Computed values

With PBEsol, we obtain for Ge transport along the coincidence interface of Cu(111) with TaN(0001) of WC type, N-terminated (4:3 supercell match, relative rotation 30°, with the strain (-0.6% and -0.6%) applied to TaN) (remark: the same calculation in r2SCAN missed its lab check; an idealized interface) a substitutional Ge energy relative to the most stable Ge site there of 0.00 eV and a relative energy of the substitutional Ge–vacancy pair on Cu sites, referenced to the most stable Ge state there of 0.34 eV.